At the r2SCAN on HSE06 geometries level, the Hf_Al-Si_Al complex in 2H-AlN (charge -1, spin 1/2, about Cs symmetry, nucleus: Al with 4 N at 1.88 to 1.90 Å, 5.29 Å from the atom with the most spin, mean of 2 alike) (remark: the isotropic part lacks core polarization) shows an isotropic hyperfine parameter a for ²⁷Al of 12.6 MHz and a ²⁷Al anisotropic hyperfine constant b (A∥ = a + 2b) of 0.77 MHz.
At the hybrid DFT (HSE06) level, Y on Al's site next to Y on Al's site in alpha-Al2O3 (R-3c) (charge -1, spin 1/2, about C1 symmetry, nucleus: Al with 6 O at 1.81 to 1.99 Å, 4.73 Å from the atom with the most spin) (remark: the isotropic part lacks core polarization) shows an isotropic hyperfine parameter a for ²⁷Al of 46.1 MHz and a ²⁷Al anisotropic hyperfine constant b (A∥ = a + 2b) of 1.47 MHz.